Computed values

| Formula | Space group | Method | Remark | Lowest optical-branch frequency at the BZ center (negative for an imaginary mode) [cm-1] |
|---|---|---|---|---|
| Sr2FeO3 | Immm, #71 | HSE06 hybrid DFT | doubtful | 103.9 |